{"compound": "rhombohedral Sc3InAlN5", "space_group": "R3m", "method": "PBE", "electron effective mass [electron masses]": 0.48}
{"compound": "montroydite (HgO)", "space_group": "Pnma", "method": "PBE+D3", "electron effective mass [electron masses]": 1.12}
{"compound": "monoclinic GeSiO4", "space_group": "P21", "system": "ε_biax = +3% in the (001) plane", "method": "LDA", "electron effective mass [electron masses]": 0.55}
{"compound": "orthorhombic LaZrNO2", "space_group": "I212121", "system": "in the unit cell of LaTiNO2", "method": "SCAN", "electron effective mass [electron masses]": 0.62}
{"compound": "monoclinic Sc4Ga3AlN8", "space_group": "Pm", "method": "LDA", "electron effective mass [electron masses]": 0.35}
{"compound": "In2AlN3", "space_group": "P3m1", "system": "+1% biaxial strain in the (0001) plane", "method": "AM05", "electron effective mass [electron masses]": 0.07}
{"compound": "tetragonal ZrGeO4", "space_group": "P-421m", "method": "PBE", "electron effective mass [electron masses]": 0.77}
{"compound": "monoclinic GeO2", "space_group": "C2/c", "method": "PBEsol+D3(BJ)", "electron effective mass [electron masses]": 0.54}
{"compound": "LaScTa2O8", "space_group": "P2", "system": "on the lattice of YScTa2O8", "method": "PBE", "electron effective mass [electron masses]": 2.41}
{"compound": "tetragonal W3MoO12", "space_group": "P4/mmm", "system": "applied [100]–[001] shear of +1.12%", "method": "PBEsol", "remark": "doubtful: the gap is so narrow that the bands may be inverted", "electron effective mass [electron masses]": 0.21}
{"compound": "orthorhombic In2Ga2SeTe3", "space_group": "Fmm2", "system": "ε_biax = -1.5% in the (100) plane", "method": "RPBE", "remark": "doubtful: the gap is so narrow that the bands may be inverted", "electron effective mass [electron masses]": 0.19}
{"compound": "monoclinic BaSn3O4", "space_group": "Cm", "method": "rev-vdW-DF2", "electron effective mass [electron masses]": 0.52}